DFT results

Q: What does r²SCAN ΔSCF on r²SCAN+rVV10 geometries give for a C atom (in C2H3O2; bonded to 2 O and C) of reacted acetic acid (split into C2H3O2 (on Ti) and H (on O)) on bare TiO₂ rutile (110) surface (coverage 0.87 per nm²) (remark: not checked against measurements; other products may be lower)?
A: The initial-state contribution to the C 1s core-level shift relative to C bonded to 2 O and C in gas-phase AcOH is 1.61 eV.

Q: What does PBEsol on r²SCAN geometries give for osmium on the iridium site in iridium silicide IrSi in Pnma, #62 (rich limits set by the pure elements or spontaneous vacancies, ignoring other compounds) (remark: not checked against measurements)?
A: The dissolution energy of Os from bulk Os (Ir-rich) is 0.89 eV and the dissolution energy of Os from bulk Os (Si-rich) is -0.57 eV.

Task: estimate the DFT (r2SCAN) result for titanium on the gallium site in CuAu-I ordered InGaAs₂ (net spin 0 μB at charge +1 and 1 μB at charge 0) (remark: one charge would lose its carrier to a band; such barriers missed their lab check, and real ones can be far lower).
Answer: classical e⁻ capture barrier (CCD curve crossing, q_initial = +1) 0.03 eV, Marcus barrier for electron capture in charge state +1 0.03 eV, classical hole capture barrier at charge 0 from the configuration coordinate diagram 0.08 eV and Marcus barrier for hole capture in charge state 0 0.08 eV

Q: What does r²SCAN+rVV10 give for a surface O atom (bonded to H and Hf, and to Al of the adsorbate; accepting an H bond from O; 2.0 Å below the adsorbate-free surface's top heavy atom) beside the adsorbed product of the step O-H* + AlMe2(OiPr) → O-AlMe(OiPr)* + CH4 on amorphous HfO₂ with 6.7 OH groups/nm² (coverage 0.84 per nm²) (remark: one small patch, and a learned potential made the glass; the product may have lower forms)?
A: The bond distance R(O–H) is 0.97 angstrom, the bond distance R(O–Hf) is 2.26 angstrom, the O–Al bond length to the adsorbate is 1.84 angstrom and the H···A distance as acceptor A in O–H···A is 2.15 angstrom.

Task: estimate the DFT (r2SCAN) result for a complex of beryllium on the silicon site and oxygen in an interstitial position in 4H-SiC (4H polytype, charge -1, Cs symmetry, local vibrational mode: the 4th highest of 4, mostly of atoms other than the defect's O and Be, in a phonon gap) (remark: its lab check passed, but had no case like this).
Answer: wave number within the harmonic approximation 654 cm-1

Task: estimate the PBE0-D3(BJ)//ωB97X-D3(BJ) result for the pre-reactive complex for the protonolysis reaction SiBr₃OH + H₂O → SiBr₂(OH)₂ + HBr in the gas phase (singlet) (remark: not checked against measurements).
Answer: ΔH(298 K) relative to separated reactants -32.9 kJ mol⁻¹

Q: What does r²SCAN on HSE06 geometries give for a complex of substitutional gold and substitutional selenium in diamond cubic Si in Fd3̄m, #227 (charge +2, spin 1/2, about Cs symmetry, nucleus: Si with 3 Si at 2.32 to 2.35 Å and 1 Au at 2.41 Å, with the most spin) (remark: the isotropic part lacks core polarization)?
A: The isotropic ²⁹Si hyperfine parameter A_iso is -72.0 MHz and the axial component b of the ²⁹Si hyperfine tensor (A∥ = a + 2b) is -27.9 MHz.

Q: What does r²SCAN+rVV10 + harmonic transition-state theory on rescaled rev-vdW-DF2 geometries and vibrations give for inward diffusion of S at the stepped Mo(321) surface (1.8 S atoms/nm², from its most stable site on the surface to that 2.15 to 4.3 Å deep) (remark: not checked against measurements; rough, as the saddle is mainly a motion of other atoms; the saddle leads to a state with a displaced host atom)?
A: The base-10 logarithm of the rate constant in s⁻¹ at 200 °C is -64.2, the base-10 logarithm of the rate constant in s⁻¹ at 300 °C is -50.8 and the base-10 logarithm of the rate constant in s⁻¹ at 400 °C is -41.4.

Task: estimate the HSE06 on r²SCAN geometries result for an O atom (bonded to 3 In and 1 Ga; 2.25 Å from the defect) at an O vacancy (charge +2; the missing O was bonded to 1 In and 2 Ga; nearest metals Ga at 1.7 Å, Ga at 2.2 Å, In at 2.3 Å, Zn at 3.1 Å and In at 3.3 Å) in a-InGaZnO (In:Ga:Zn = 2:1:1) (remark: such values missed their lab check; a learned potential made the glass; includes a lasting rearrangement of the glass; the sign means little, as η is near 1).
Answer: C_Q (e²qQ/h) of ¹⁷O -3.08 MHz

Task: estimate the HSE06 on r²SCAN geometries result for Cu_Al substitutional defect at a 90° Shockley partial with Al core in aluminum arsenide AlAs in F4̄3m, #216 (Burgers vector 1/6⟨112⟩, line along ⟨110⟩, glide plane (111), core structure: glide set, with the double-period reconstruction, one defect per 16.1 Å of line) (remark: the same calculation in r2SCAN missed its lab check in Si; includes the potential of a charged line, which depends on the cell).
Answer: binding energy to the dislocation (positive = attractive) at a Fermi level 0.94 eV above the VBM 2.23 eV and binding energy to the dislocation (positive = attractive) at a Fermi level 1.68 eV above the VBM 0.39 eV

Task: estimate the PBEsol on r²SCAN geometries result for vacancy-mediated rhenium diffusion in zirconium silicide ZrSi₂ in Cmcm, #63 (on Zr's site, paired with a vacancy of Zr, axes c < a < b, rich limits set by the pure elements or spontaneous vacancies, ignoring other compounds) (remark: the same calculation in r2SCAN missed its lab check; an upper bound; diffusion in real samples may be far faster).
Answer: Zr-rich activation energy for diffusion via equilibrium vacancies 7.43 eV and Si-rich activation energy for diffusion via equilibrium vacancies 5.16 eV

Task: estimate the r²SCAN with HSE06 band edges result for vanadium (V, which isn't a vacancy) on In's site in InAl7N8 in Cm (an ordered alloy) (remark: this method missed its lab check on levels).
Answer: ZPL (h⁺ capture at q = 0) 2.60 eV, reorganization energy for hole capture by the q = 0 defect 0.77 eV, mean phonon energy ħω for hole capture at q = 0 85 meV, lower bound on the Huang–Rhys factor S for hole capture in charge state 0 9.0, classical barrier for nonradiative hole capture in charge state 0 1.10 eV and 300 K emission peak width (FWHM) for capture of a VBM hole by the 0 charge state 0.62 eV

Q: What does hybrid DFT (HSE06) give for phosphorus on the oxygen site in alpha-Ga₂O₃ in R3̄c, #167?
A: The magnitude of the P displacement from its lattice site for defect charge +5 is 1.85 angstrom.

Task: estimate the ωB97X-D3(BJ) result for the reactant adduct of the vapor-phase abstraction step IrCl(CO)₃ + CH₃ → Ir(CO)₃ + CH₃Cl (doublet).
Answer: Ir-Cl bond length (bond that breaks during the reaction) 2.35 angstrom, Ir-Cl Mayer bond order (bond broken by the reaction) 0.73, d(C–Cl) for the bond formed by the reaction 3.26 angstrom and C–Cl Mayer BO (bond made in the reaction) 0.00

Q: What does DFT-PBEsol give for the band of the symmetric Si-C stretch of CH3 bonded to Si (one mode per cell) at the reacting site after the step O-H* + SiMe3(NMe2) → O-SiMe3* + HNMe2 on α-Al₂O₃(11̄02) (hydroxylated, terminal OH: 4.1 nm⁻², bridging OH: 4.1 nm⁻²) (1.2 nm² cell) (remark: the product may have lower forms)?
A: The mean internuclear distance r of the bonds taking part in the stretch is 1.872 angstrom.

Task: estimate the PBE0-D3(BJ)/SMD//B3LYP-D4 with no outer waters result for the aqueous conversion of [Sn(C2H8N2)(OH)]⁺ (distorted trigonal pyramidal, singlet, ligand bound by 2 amine N) to [Sn(C2H8N2)(OH)(H2O)]⁺ (seesaw, singlet, ligand bound by 2 amine N) (balanced by liquid water; ligand, in any protonation state: ethylenediamine) (remark: not checked against measurements).
Answer: ΔG°(25 °C) 7.3 kJ mol⁻¹

Task: estimate the harmonic transition-state theory on optB88-vdW//rev-vdW-DF2 result for the reaction Rh(CH2CHCHCH2)(Cp)* → Rh(Cp)* + CH2CHCHCH2* on Rh(111) precovered with 12.7 H per nm² (1.57 nm² cell) (remark: the same calculation in rev-vdW-DF2 missed its lab check on clean surfaces' barriers; no saddle was found on the path; may be too fast, as any rise to the separated fragments isn't counted).
Answer: log10(reaction probability per collision from the gas) at 300 °C, site blocking by the layer ignored 0.0

Task: estimate the DFT (r2SCAN) result for In substituted at the Mo position in non-crystalline Mo₂C (mean over sites) (remark: not checked against measurements; a learned potential made the glass; only 2 sites gave a value; sites were chosen for an easy hop of the host's atom).
Answer: Em into a neighbouring V_Mo 0.40 eV and vacancy-hop activation energy relative to Mo self-diffusion (migration barrier difference minus binding energy) -1.26 eV

Q: What does LAK on r²SCAN geometries give for a Zn atom (bonded to 4 O; 3.20 Å from the defect) at interstitial H (charge +1; as a hydroxyl; nearest metals Ga at 2.4 Å, Zn at 2.5 Å, Zn at 2.5 Å, Zn at 2.7 Å and Zn at 2.7 Å) in a-GaZnO (Ga:Zn = 1:2) (remark: such values missed their lab check; a learned potential made the glass; includes a lasting rearrangement of the glass; the sign means little, as η is near 1)?
A: The ⁶⁷Zn NMR quadrupolar coupling parameter C_Q is -4.9 MHz.

Task: estimate the RPBE on r²SCAN+rVV10 geometries result for one Hf atom on free-standing monolayer 1H-MoS2 with Re in place of one Mo (remark: the same calculation in r2SCAN+rVV10 missed its lab check).
Answer: saddle-point energy for permeation relative to the free atom -1.08 eV and saddle-point energy for permeation through the sheet, relative to an adatom on the pristine sheet 0.86 eV

Task: estimate the PBEsol ΔSCF on r²SCAN geometries result for a complex of carbon on the nitrogen site and zinc on the aluminum site in w-AlN (charge 0, atom: Al with 3 N at 1.87 to 1.92 Å and 1 C at 1.94 Å, 1.9 Å from the defect) (remark: such values missed their lab check, which had only other elements; the ground state's spin is unsure).
Answer: Al 2p XPS chemical shift relative to the defect-free host -0.46 eV

Q: What does TASK give for Zn on Al's site near the interface of amorphous Al2O3 on amorphous InGaZnO4 (5.0 Å into the amorphous Al2O3 from interface 1, at a site bonded to 5 O) (remark: one site in one model; the glass itself may hold the carrier; not converged with the cell's size; the same calculation in HSE06 missed its lab check)?
A: The 0/-1 trap level above the valence band edge of amorphous InGaZnO₄ is 0.60 eV.

Q: What does ωB97M-V//r²SCAN+rVV10 give for the reaction O-H* + O-Zr(C5H5)(NMe2)2* → (O)2Zr(C5H5)(NMe2)* + HNMe2 (later ligand exchange; following O-H* + ZrCp(NMe2)3 → O-Zr(C5H5)(NMe2)2* + HNMe2; the grafted Zr is bonded to one O and one OH of the surface) on hydroxylated hexagonal La₂O₃(0001) with a surface OH concentration of 10.0 × 10¹⁴ cm⁻² (1.20 nm² cell) (remark: r2SCAN+rVV10 missed its lab check on barriers; may be largely strain; other bonds change too)?
A: The Ea from the start of the path is 0.32 eV and the Ea,rev (from adsorbed products) is 0.46 eV.

Task: estimate the ωB97M-V/SMD//B3LYP-D4 result for the second transition state in the aqueous cleavage of the Si-Si bond of Si(SiH3)2(OH)-SiH3 (a cluster model of silicon) by water (helped by NH3) (3 further explicit waters, etchant at 1 mol/L, direct path with no adduct; at this point: H transfer).
Answer: IAO-derived charge of the silicon center 1.03 e and IAO atomic charge on the departing Si atom -0.06 e

Q: What does DFT (LDA) give for polar orthorhombic (Pca21) Hf0.75Zr0.25O2 with Gd on 12.5% of the cation sites and compensating vacancies on 3.12% of the O sites (stress-free, one quasi-random Hf21Zr7Gd4O62 cell) (remark: not checked against measurements)?
A: The bulk modulus (Voigt–Reuss–Hill average) is 222 GPa and the arithmetic mean of the Voigt and Reuss shear moduli is 93 GPa.

Q: What does DFT (r2SCAN) give for the zirconium oxide ZrO₂ in Pca2₁, #29 (polar orthorhombic structure, axes b < c < a, in tension along [010], other stresses relaxed)?
A: The Zr-O bond length (most elongated bond of this type) under a tensile strain of 12.5% is 2.248 angstrom, the Zr-O bond length (most elongated bond of this type) under a tensile strain of 13.8% is 2.306 angstrom, the Zr-O bond length (most elongated bond of this type) under a tensile strain of 15% is 2.372 angstrom, the Zr-O bond length (most elongated bond of this type) under a tensile strain of 16.2% is 2.458 angstrom and the Zr-O bond length (most elongated bond of this type) under a tensile strain of 17.5% is 2.568 angstrom.

Q: What does ωB97M-V/SMD//B3LYP-D4 give for the aqueous oxidation of the Si-H bond of SiF3-H by H2O2 with NH3 (3 further explicit waters, etchant at 1 mol/L, its parts already together, an alternative to the lowest path found, multistep oxidation) (remark: this method missed its lab check; rough, as a constrained structure stands in for a saddle; probably too high, as this functional overestimates saddles with a long O-O bond)?
A: The ΔG‡(25 °C, largest rise from reactants or any earlier minimum) is 89.6 kJ mol⁻¹.

Q: What does r²SCAN with semicore states give for an O atom (bonded to 1 Ga and 2 Zn at 1.82 to 1.91 Å) in a-GaZnO (Ga:Zn = 1:5) (defect-free, quenched sample 5) (remark: such values missed their lab check; a learned potential made the glass)?
A: The C_Q (e²qQ/h) of ¹⁷O is 5.06 MHz.

Q: What does ωB97X-D3(BJ) give for the reactant complex of the gas-phase reaction Ru(C2H5)Cp(CO)2 + SiF(OH)(OSiH3)2 → Ru(OSiF(OSiH3)2)Cp(CO)2 + C2H6 (singlet; second reactant: a molecular model of a silanol beside a fluoride; surface modeled: silica)?
A: The d(H–C) for the bond formed by the reaction is 2.57 angstrom and the H–C Mayer BO (bond made in the reaction) is 0.00.

Task: estimate the PBEsol on r²SCAN+rVV10 geometries result for perovskite SrZrO3 with 2 In for Zr and 1 O vacancy in 8 formula units (lowest arrangement found, stress-free, space group Pm, pseudocubic axes a ≤ b ≤ c) (remark: not checked against measurements).
Answer: ⟨Z*aa⟩ of Sr 2.50 e, average Z*bb(Sr) 2.46 e, average dynamical effective charge of strontium in the c direction 2.48 e, ⟨Z*aa⟩ of Zr 5.90 e, average Z*bb(Zr) 5.77 e and average dynamical effective charge of zirconium in the c direction 5.73 e

Task: estimate the ωB97M-V//ωB97X-D3(BJ) result for gaseous RhO(C2H4)2(acac) (acac: acetylacetonate).
Answer: ground-state spin multiplicity 3

Task: estimate the r²SCAN+rVV10 result for the reaction Si* + F* + NH3(g) → Si(NH2)* + HF(g) at a top Si atom (originally bonded to 3 N and 1 F) on (0001) surface of β-Si₃N₄ covered with 6.0 F/nm² and 6.0 NH/nm² (1.50 nm² cell) (remark: not checked against measurements).
Answer: reaction energy of ligand uptake 0.95 eV